## ordered Ta<sub>0.5</sub>Nb<sub>0.5</sub>N (P-6m2)
WC results
remark: doubtful
density of states within about 0.2 eV of the Fermi level: 0.069 states/eV per atom

## ZnCoOS (P3m1)
PBE+U results
net magnetic moment: 0.75 μB per atom